Computed values

HSE06 run on (001) orthorhombic Sc5Rh6Ga surface (Immm), slab thickness = 13.3 Å finished: workfunction = 3.96 eV
LDA run on Ni4InSn6 (I-42m) (remark: doubtful: it includes the strain energy of another functional's geometry) finished: formation energy per atom = -0.02 eV atom⁻¹
r2SCAN run on low-temperature monoclinic bismuth orthophosphate, Mo atom occupying a P lattice site, 1 out of 4 finished: unit-cell parameter a = 6.620 Å, lattice parameter b = 7.316 Å, unit-cell edge length c = 7.954 Å, mean distance between the dopant and its 4 nearest neighbours = 1.851 Å, volumetric strain based on volume per atom = 6.326 %
PBEsol run on In2GaAlO6 (P1), neutral O vacancy (site 2 of 6), 30-atom cell, from the pure elements finished: E_f = 3.72 eV